When the reaction C3H8(g) → CH(CH3)2* + H* (dissociative adsorption; CH(CH3)2 goes to the In adatom and H to the N rest atom) at an adatom and the nearest rest atom (bare In and bare N) on bare InN(000-1)-2×2 surface with In adatoms (in-plane supercell area 1.30 nm²) is calculated with r2SCAN+rVV10 (remark: not checked against measurements), the adsorption energy before reaction, E(adsorbed) − E(separated) is -0.45 eV and the E_rxn (product vs. separated reactants) is -2.29 eV.

We ran RPBE//r2SCAN+rVV10 on initially clean InP(110) after adsorption of 2.7 Br atoms per nm² (1.47 nm² slab cell) (remark: a rebuilt layer, which a real surface needn't reach; r2SCAN+rVV10 missed its lab check on level shifts) and found that its ΔE_vac vs. the unmodified surface (referenced to the potential deep in the slab) is 0.88 eV.